MnHf3Se7 in P-3
functional: r²SCAN+rVV10
magnetic moment: 0.0 μ_B/atom

U<sub>2</sub>V<sub>2</sub>O<sub>9</sub>(SeO<sub>4</sub>)<sub>2</sub> in P-1
functional: r²SCAN+rVV10
modulus of rigidity (G): 19 GPa
elastic modulus: 46 GPa

mercury zinc beryllium telluride HgZn<sub>2</sub>BeTe<sub>4</sub> in I-42m, (103) face
functional: r²SCAN+rVV10
surface energy γ: 0.5 J/m^2

cesium bismuth oxide Cs<sub>4</sub>Bi<sub>2</sub>O<sub>5</sub> in C2/m
functional: DFT-HSE06
computed band gap E<sub>g</sub>: 3.5 eV

AcI3 in P-6
functional: r²SCAN+rVV10
heat of formation: -1.8 eV atom⁻¹

Hg2SnGeAs4 in I-4, (103) surface
functional: r²SCAN+rVV10
surface energy γ: 0.6 J/m^2

NdRuSiF in P4/nmm
functional: DFT-r2SCAN
heat of formation: -2.0 eV atom⁻¹

barium magnesium nickel oxide BaMgNi<sub>3</sub>O<sub>8</sub> in R-3m, (0001) face, spin polarization neglected
functional: r²SCAN+U
surface energy γ: 0.8 J/m^2